DFT (r2SCAN) run on ordered Hf₀.₅Ti₂.₅N₂ (space group P1̄, #2), neutral nitrogen vacancy defect (next to 1 Hf and 5 Ti), 30-atom host supercell finished: average outward displacement of the defect's nearest neighbors = 0.033 Å, maximum host-atom displacement = 0.102 Å
DFT (r2SCAN) run on (001)-oriented CaLa₂Zn surface (space group Immm, #71), 12.3 Å thick layer finished: theoretical E_g = 0.0 eV